Calculated properties

According to r2SCAN+U+rVV10, CsSn2VBr8 (space group P-1) has a field gradient Vzz (V) of -7.63 ×10²¹ V/m², a field gradient's asymmetry (V) of 0.11, a quadrupole coupling size (V) of 9.59 MHz and a highest NQR line (V) of 2.05 MHz.
At the r2SCAN level, YNiGaAl$_3$ (space group Cmcm, #63) shows a field gradient Vzz (Ga) of -10.6 ×10²¹ V/m², a field gradient's asymmetry (Ga) of 0.07, a quadrupole coupling size (Ga) of 44.0 MHz and a highest NQR line (Ga) of 22.0 MHz.
At the r2SCAN+rVV10 level, BaCeAuSe$_2$S (space group Cmcm, #63) shows a field gradient Vzz (Ba) of -1.26 ×10²¹ V/m², a field gradient's asymmetry (Ba) of 0.59, a quadrupole coupling size (Ba) of 7.22 MHz, a highest NQR line (Ba) of 3.81 MHz, a field gradient Vzz (Se) of 19.7 ×10²¹ V/m² and a field gradient's asymmetry (Se) of 0.03.
According to r2SCAN, CaNiSn2 (space group Cmcm) has a field gradient Vzz (Ca) of -1.38 ×10²¹ V/m², a field gradient's asymmetry (Ca) of 0.84, a quadrupole coupling size (Ca) of 1.36 MHz, a highest NQR line (Ca) of 0.269 MHz, a field gradient Vzz (Ni) of 2.18 ×10²¹ V/m² and a field gradient's asymmetry (Ni) of 0.10.
According to r2SCAN, TbCuW$_2$O$_8$ (space group P$\bar{1}$, #2) has a field gradient Vzz (Cu) of 7.38 ×10²¹ V/m², a field gradient's asymmetry (Cu) of 0.86, a quadrupole coupling size (Cu) of 39.3 MHz and a highest NQR line (Cu) of 21.9 MHz.
According to r2SCAN, V$_4$MoSb$_4$ (space group I4/m, #87) has a field gradient Vzz (V) of 1.85 ×10²¹ V/m², a field gradient's asymmetry (V) of 0.95, a quadrupole coupling size (V) of 2.32 MHz, a highest NQR line (V) of 0.449 MHz, a field gradient Vzz (Mo) of -5.34 ×10²¹ V/m² and a field gradient's asymmetry (Mo) of 0.00.
According to r2SCAN, Sc$_4$C$_2$BiAs (space group P$\bar{6}$m2, #187) has a field gradient Vzz (C) of 0.37 ×10²¹ V/m², a field gradient's asymmetry (C) of 0.00, a field gradient Vzz (Bi) of -82.9 ×10²¹ V/m², a field gradient's asymmetry (Bi) of 0.00, a quadrupole coupling size (Bi) of 846 MHz and a highest NQR line (Bi) of 141 MHz.
At the r2SCAN level, LaNiAlN (space group P4/nmm, #129) shows a field gradient Vzz (N) of -0.83 ×10²¹ V/m², a field gradient's asymmetry (N) of 0.00, a quadrupole coupling size (N) of 0.410 MHz and a highest NQR line (N) of 0.307 MHz.
At the r2SCAN+rVV10 level, C$_{29}$H$_{33}$BNO$_2$P (space group P1, #1) shows a field gradient Vzz (N) of -11.7 ×10²¹ V/m², a field gradient's asymmetry (N) of 0.08, a quadrupole coupling size (N) of 5.78 MHz and a highest NQR line (N) of 4.45 MHz.
According to r2SCAN, Sr$_2$RhN$_2$ (space group I4/mmm, #139) has a field gradient Vzz (N) of -5.42 ×10²¹ V/m², a field gradient's asymmetry (N) of 0.00, a quadrupole coupling size (N) of 2.68 MHz and a highest NQR line (N) of 2.01 MHz.
According to r2SCAN, Ti$_6$WAl$_5$ (space group Cmmm, #65) has a field gradient Vzz (W) of 20.1 ×10²¹ V/m² and a field gradient's asymmetry (W) of 0.62.
According to r2SCAN, TiNi$_4$Ga$_3$ (space group P4/mmm, #123) has a field gradient Vzz (Ti) of -0.79 ×10²¹ V/m², a field gradient's asymmetry (Ti) of 0.00, a quadrupole coupling size (Ti) of 4.74 MHz, a highest NQR line (Ti) of 1.02 MHz, a field gradient Vzz (Ni) of 1.17 ×10²¹ V/m² and a field gradient's asymmetry (Ni) of 0.20.
At the r2SCAN level, Ta$_3$Mn$_8$Ga (space group P3m1, #156) shows a field gradient Vzz (Ga) of -2.38 ×10²¹ V/m², a field gradient's asymmetry (Ga) of 0.93, a quadrupole coupling size (Ga) of 9.85 MHz and a highest NQR line (Ga) of 5.59 MHz.
At the r2SCAN level, CsFeInH$_6$ (space group P312, #149) shows a field gradient Vzz (Cs) of -17.4 ×10²¹ V/m², a field gradient's asymmetry (Cs) of 0.00, a quadrupole coupling size (Cs) of 1.44 MHz, a highest NQR line (Cs) of 0.309 MHz, a field gradient Vzz (Fe) of 0.48 ×10²¹ V/m² and a field gradient's asymmetry (Fe) of 0.00.
At the r2SCAN level, α-BiB$_3$O$_6$ shows a field gradient Vzz (Bi) of -54.2 ×10²¹ V/m², a field gradient's asymmetry (Bi) of 0.67, a quadrupole coupling size (Bi) of 553 MHz and a highest NQR line (Bi) of 88.8 MHz.
At the r2SCAN level, trigonal Ni2AuTe3 (space group P-3m1, no. 164) shows a field gradient Vzz (Te) of 19.7 ×10²¹ V/m² and a field gradient's asymmetry (Te) of 0.60.
At the r2SCAN level, Y$_4$Rh$_2$Pt (space group R$\bar{3}$m, #166) shows a field gradient Vzz (Rh) of -2.23 ×10²¹ V/m² and a field gradient's asymmetry (Rh) of 0.00.
At the r2SCAN+rVV10 level, C17H7BrMnNO4 (space group P-1) shows a field gradient Vzz (N) of -4.51 ×10²¹ V/m², a field gradient's asymmetry (N) of 0.09, a quadrupole coupling size (N) of 2.23 MHz, a highest NQR line (N) of 1.72 MHz, a field gradient Vzz (Mn) of 5.66 ×10²¹ V/m² and a field gradient's asymmetry (Mn) of 0.77.
At the r2SCAN+U level, Tl2Ba2CaCu2O8 (space group I4/mmm) shows a field gradient Vzz (Ca) of -0.82 ×10²¹ V/m², a field gradient's asymmetry (Ca) of 0.00, a quadrupole coupling size (Ca) of 0.812 MHz, a highest NQR line (Ca) of 0.174 MHz, a field gradient Vzz (Cu) of -5.49 ×10²¹ V/m² and a field gradient's asymmetry (Cu) of 0.00.
At the r2SCAN level, Mg$_3$Rh$_4$Ga (space group R$\bar{3}$m, #166) shows a field gradient Vzz (Ga) of -1.09 ×10²¹ V/m², a field gradient's asymmetry (Ga) of 0.00, a quadrupole coupling size (Ga) of 4.51 MHz and a highest NQR line (Ga) of 2.26 MHz.
At the r2SCAN level, Y4Co2InGe4 (space group C2/m) shows a field gradient Vzz (Co) of -5.29 ×10²¹ V/m², a field gradient's asymmetry (Co) of 0.95, a quadrupole coupling size (Co) of 53.7 MHz, a highest NQR line (Co) of 10.4 MHz, a field gradient Vzz (In) of -9.69 ×10²¹ V/m² and a field gradient's asymmetry (In) of 0.47.
According to r2SCAN+rVV10, Sr$_2$Pd$_4$SnBi$_3$ (space group P$\bar{4}$m2, #115) has a field gradient Vzz (Sr) of -0.88 ×10²¹ V/m², a field gradient's asymmetry (Sr) of 0.74, a quadrupole coupling size (Sr) of 6.47 MHz, a highest NQR line (Sr) of 1.03 MHz, a field gradient Vzz (Sn) of -13.2 ×10²¹ V/m² and a field gradient's asymmetry (Sn) of 0.00.
At the r2SCAN level, TiSiS (space group P4/nmm, #129) shows a field gradient Vzz (S) of -1.68 ×10²¹ V/m², a field gradient's asymmetry (S) of 0.00, a quadrupole coupling size (S) of 2.82 MHz and a highest NQR line (S) of 1.41 MHz.
At the r2SCAN+U level, CeNb$_6$Cl$_{18}$ (space group R$\bar{3}$, #148) shows a field gradient Vzz (Nb) of -7.22 ×10²¹ V/m², a field gradient's asymmetry (Nb) of 0.01, a quadrupole coupling size (Nb) of 55.9 MHz and a highest NQR line (Nb) of 9.31 MHz.